With r2SCAN meta-GGA, we obtain for an In atom (bonded to 5 O and 1 H; to 6 O without the defect; 2.01 Å from the defect) at an O vacancy holding one H (charge +1; as H on metal; the missing O was bonded to 3 In and 1 Zn; nearest metals In at 1.8 Å, In at 2.0 Å, Zn at 2.2 Å, In at 2.4 Å and In at 3.4 Å) in amorphous In-Zn-O with In:Zn = 5:1 (remark: not checked against measurements; a learned potential made the glass; includes a lasting rearrangement of the glass; without the cell's charged background, about 0.2 eV higher per unit of positive charge; with the core hole its sign may differ) an initial-state In 1s binding-energy shift (relative to its element's mean in the defect-free film) of 0.25 eV and an initial-state In 1s binding-energy shift (relative to the same atom without the defect) of 0.20 eV.
With r2SCAN meta-GGA, we obtain for an In atom (bonded to 7 O; 3.92 Å from the defect) at interstitial H (charge -1; as H on metal; nearest metals In at 1.8 Å, In at 1.9 Å, In at 2.9 Å, In at 3.0 Å and Ga at 3.7 Å) in amorphous In-Ga oxide (In:Ga = 2:1) (remark: not checked against measurements; a learned potential made the glass; usually not the lowest form at this charge; without the cell's charged background, about 0.2 eV higher per unit of positive charge; with the core hole its sign may differ) an initial-state In 1s binding-energy shift (relative to its element's mean in the defect-free film) of 0.24 eV and an initial-state In 1s binding-energy shift (relative to the same atom without the defect) of 0.02 eV.
With r2SCAN meta-GGA, we obtain for an In atom (with a share of the trapped electrons; neighbours O at 2.27, 2.31 and 2.37 Å; nearest metal Zn at 3.00 Å; 2.82 Å from the defect) at interstitial H (charge -1; as a hydroxyl; nearest metals Ga at 2.3 Å, Zn at 2.4 Å, Zn at 2.5 Å, Zn at 2.6 Å and In at 2.6 Å) in amorphous InGaZnO4 (cooled at 3 K/ps) (remark: not checked against measurements; a learned potential made the glass; it may ionize in a larger cell; metals trap two of the electrons, and in HSE06 such forms are almost never as stable as charge +1; without the cell's charged background, about 0.2 eV higher per unit of positive charge; with the core hole its sign may differ) an initial-state In 1s binding-energy shift (relative to its element's mean in the defect-free film) of 0.27 eV and an initial-state In 1s binding-energy shift (relative to the same atom without the defect) of -0.06 eV.